Simulation summary

Formula	Symmetry	Functional	Formation energy [eV per atom]
C15 LaRh2	Fd-3m	MS2	-0.66
C15 ZrCr2	-	PBE+D3	-0.04